When RbAlAs₂S₅ (P1) is calculated with r²SCAN, the bulk modulus B0 is 17 GPa.